amorphous In-Ga-Zn oxide (In:Ga:Zn = 1:4:1), O atom (bonded to 3 Ga; 3.12 Å from the defect) at an O vacancy holding two H (charge 0; as two H on metals; the missing O was bonded to 1 In, 1 Ga and 1 Zn; nearest metals Zn at 2.1 Å, Ga at 2.2 Å, In at 2.6 Å, Ga at 2.8 Å and Zn at 3.1 Å)
functional: r²SCAN
remark: such values missed their lab check; a learned potential made the glass; the sign means little, as η is near 1
¹⁷O quadrupolar coupling constant C_Q: -2.96 MHz
quadrupolar asymmetry: 0.98

amorphous Ga-Zn oxide (Ga:Zn = 5:1), O atom (bonded to 3 Ga; 3.35 Å from the defect) at interstitial H (charge +1; as a hydroxyl; nearest metals Ga at 2.4 Å, Zn at 2.5 Å, Ga at 3.0 Å, Ga at 3.1 Å and Ga at 3.2 Å)
functional: HSE06 on r²SCAN geometries
remark: such values missed their lab check; a learned potential made the glass
¹⁷O quadrupolar coupling constant C_Q: 4.44 MHz

amorphous form of InGaZnO4, O atom (bonded to 1 In, 2 Ga and 1 Zn; 2.51 Å from the defect) at an O vacancy (charge +2; the missing O was bonded to 2 In and 2 Ga; nearest metals In at 2.2 Å, Ga at 2.3 Å, Ga at 2.4 Å, In at 2.7 Å and Ga at 3.3 Å)
functional: LAK on r²SCAN geometries
remark: such values missed their lab check; a learned potential made the glass
¹⁷O quadrupolar coupling constant C_Q: -3.41 MHz

amorphous phase of In-Ga-Zn-O with 3:2:1 cation stoichiometry, O atom (bonded to 3 Ga; 3.60 Å from the defect) at interstitial H (charge -1; as a hydroxyl; nearest metals Ga at 2.6 Å, Ga at 2.6 Å, In at 2.6 Å, Ga at 2.6 Å and In at 2.7 Å)
functional: r²SCAN
remark: such values missed their lab check; a learned potential made the glass; it may ionize in a larger cell; metals trap two of the electrons, and in HSE06 such forms are almost never as stable as charge +1
¹⁷O quadrupolar coupling constant C_Q: 6.02 MHz
quadrupolar asymmetry: 0.15

amorphous In-Zn mixed oxide with a molar In-to-Zn ratio of 1:5, O atom (bonded to 2 In and 2 Zn; 3.70 Å from the defect) at an O vacancy (charge +2; the missing O was bonded to 2 In and 2 Zn; nearest metals Zn at 2.3 Å, Zn at 2.4 Å, In at 2.4 Å, In at 2.7 Å and Zn at 2.9 Å)
functional: r²SCAN
remark: such values missed their lab check; a learned potential made the glass
¹⁷O quadrupolar coupling constant C_Q: 2.45 MHz
quadrupolar asymmetry: 0.68

amorphous Ga-Zn mixed oxide with a molar Ga-to-Zn ratio of 2:1, O atom (bonded to 3 Ga and 1 Zn at 1.85 to 2.34 Å), undefected host, quenched structure no. 5
functional: r²SCAN with semicore states
remark: such values missed their lab check; a learned potential made the glass
¹⁷O quadrupolar coupling constant C_Q: 3.28 MHz

amorphous phase of In-Ga-Zn-O with 2:3:1 cation stoichiometry, O atom (bonded to 2 In and 2 Zn; 3.74 Å from the defect) at an O vacancy (charge +2; the missing O was bonded to 1 In and 2 Ga; nearest metals Ga at 1.9 Å, In at 2.0 Å, Ga at 2.2 Å, In at 2.9 Å and Ga at 3.6 Å)
functional: LAK on r²SCAN geometries
remark: such values missed their lab check; a learned potential made the glass; includes a lasting rearrangement of the glass
¹⁷O quadrupolar coupling constant C_Q: -1.92 MHz

amorphous In-Ga mixed oxide with a molar In-to-Ga ratio of 1:2, O atom (bonded to 3 In at 2.05 to 2.09 Å), undefected host, quenched structure no. 4
functional: LAK on r²SCAN geometries
remark: such values missed their lab check; a learned potential made the glass
¹⁷O quadrupolar coupling constant C_Q: 3.96 MHz